Calculated properties

With SOGGA, we obtain for Ag3 Ge1 S4 in I-42m, tetragonal an electronic density of states near the Fermi level (within about 0.2 eV) of 0.668 states/eV per atom. Calculations on Mg1 O8 Sn1 Sr1 Ti2 in Cm, monoclinic with DFT-PBEsol yield a transverse sound velocity vt of the polycrystalline aggregate of 2.561 km s⁻¹ and a ΘD (elastic) of 370.9 K. With RPA@r²SCAN, we obtain for As1 Au1 Ba2 in Fm-3m, cubic a formation energy from the elements of -1.1 eV/atom. Calculations on Al1 Ba1 Ga2 Si1 in I4mm, tetragonal with TM yield an electronic density of states near the Fermi level (within about 0.4 eV) of 0.281 states/eV per atom and an energy of mixing ΔE_mix (reference states: BaGa3Si and BaAl3Si, both in space group I4mm) of 5.964 meV per atom.